silanol-terminated SiO$_{2}$(101) in the α-cristobalite structure, α$_{OH}$ = 4.9 OH/nm² (single silanols only), reaction O-H* + Cr(acac)3 → O-Cr(acac)2* + Hacac (first ligand exchange), 1.63 nm² cell | r2SCAN+rVV10 (remark: this method missed its lab check on barriers; the path ends above the lowest product, and the step's own rise may be far lower; the saddle may be that of another motion) | ΔE‡_overall, largest rise from any state to a subsequent one, desorption step included 1.66 eV
chlorinated (-111)-oriented slab of monoclinic HfO$_{2}$ with 9.2 × 10¹⁴ chlorine atoms per cm², ligand transfer Cl* + SiI(CH3)3 → I* + SiCl(CH3)3, which hands I to a top Hf atom (originally bonded to 4 O and 3 Cl), 1.31 nm² cell | HSE06-D3(BJ)//r2SCAN+rVV10 (remark: not checked against measurements; a far lower form of the product probably exists; includes the strain of a crowded layer) | net reaction energy including product desorption, relative to the separated reactants 0.00 eV | ΔE$_{rxn}$ (separated reactants → adsorbed products, before desorption) 1.40 eV